Calculated properties

tetragonal AgGaSnSe4 (I-4, no. 82)
functional: r2SCAN+rVV10
mean atomic volume: 26.5 Å³/atom

monoclinic Ag2CuPdF6 (P21/c, no. 14)
functional: DFT-r2SCAN
electron effective mass along the b axis: 1.9 m_e
conduction-band effective mass along a: 7.5 m_e

tetragonal Dy2Fe3Si5 (P4/mnc, no. 128)
functional: DFT-r2SCAN
mean net atomic charge of Dy from Bader analysis: 1.50 e
mean net atomic charge of Fe from Bader analysis: -0.41 e
mean net atomic charge of Si from Bader analysis: -0.36 e

orthorhombic uranyl tellurite (Pbcm, no. 57)
functional: r2SCAN+rVV10
me* along c: 11 m_e

rhombohedral K2Hg(SeO3)2 (R-3m, no. 166)
functional: DFT-r2SCAN
electron effective mass mn* (density of states): 0.57 m_e
effective density of states for electrons at T = 300 K: 1.1e+19 cm⁻³
energy separation to the next conduction band: 2.17 eV
effective mass of a hole (m*h): 11 m_e
hole DOS effective mass: 22 m_e
valence band effective density of states Nv at 300 K: 2.6e+21 cm⁻³

Au12In5Si2 (C2/m)
functional: DFT-r2SCAN
N(EF) including spin-orbit coupling: 0.23 per eV per atom

Cu2MnBr4 (I-42m)
functional: r2SCAN+U+rVV10
magnetic polarization J: 0.33 T

tetragonal Ca4CuGa (I422, no. 97)
functional: DFT-r2SCAN
dip position in the reflection spectrum: 720 nm
reflectance at the dip minimum: 70 %

monoclinic Ti2CoIrSb2 (Pm, no. 6)
functional: DFT-r2SCAN
electron effective mass mn* (density of states): 3.1 m_e
effective density of states for electrons at T = 300 K: 1.4e+20 cm⁻³
energy separation to the next conduction band: 0.10 eV
effective mass of a hole (m*h): 1.5 m_e
hole DOS effective mass: 2.2 m_e
valence band effective density of states Nv at 300 K: 8.4e+19 cm⁻³

tetragonal Ag6SiO4(SeO4) (I41/amd, no. 141)
functional: DFT-r2SCAN
bulk modulus B0: 83 GPa

La2Mg2Ru (I4/mmm)
functional: DFT-r2SCAN
volume-normalized absorption cross section of a small nanosphere in water (400–700 nm): 17 μm²/μm³
volume-normalized absorption cross section of a small nanosphere in water (700–1350 nm): 4.3 μm²/μm³

triclinic Sr6MnIn(BO3)6 (P-1, no. 2)
functional: r2SCAN+U
mean net atomic charge of Sr from Bader analysis: 1.65 e
mean net atomic charge of Mn from Bader analysis: 1.88 e
mean net atomic charge of In from Bader analysis: 2.03 e
mean net atomic charge of B from Bader analysis: 2.39 e
mean net atomic charge of O from Bader analysis: -1.57 e